{"compound": "GeSi7", "space_group": "P-43m", "method": "optB86b-vdW", "formation energy [eV per atom]": 0.0}
{"compound": "Ir2Ga5", "space_group": "C2/c", "method": "r²SCAN", "formation energy [eV per atom]": -0.4}